Computed values

| Crystal | Space group | Theory | Remark | Result |
|---|---|---|---|---|
| KPdCrF6 | P-31c | r2SCAN+U | the magnetic order is undecided | largest local moment 2.41 μB; net magnetization 0.08 T; energy advantage of parallel spin alignment over the best alternative arrangement -8 meV per magnetic atom |
| SrLaMnO4 | I4mm | r2SCAN meta-GGA | - | formation energy -3.01 eV/atom |
| Ba2ZrReO6 | I4/mcm | r2SCAN meta-GGA | - | mass per unit volume 7.68 g/cc; E_hull (compound itself excluded from the hull) 23 meV atom⁻¹; cohesive energy 6.38 eV/atom |
| Lu5Ta3O6N6 | P1 | HSE06 hybrid DFT | - | calculated lowest direct bandgap 3.84 eV; mass per unit volume 10.01 g/cc |
| RhTaTe4 | C2/m | r2SCAN+rVV10 | - | mass per unit volume 8.18 g/cc; cohesive energy 4.50 eV/atom; DOS at EF 0.137 per eV per atom |
| Ca5Os2N6 | I4/mmm | DFT (PBE) | - | net magnetization 0.00 μB/atom |
| GdLuGe | Pnma | r2SCAN meta-GGA | - | volume per atom 25.0 Å³/atom |
| BaPd2Zn2 | I4/mmm | r2SCAN meta-GGA | - | volume per atom 21.2 Å³/atom |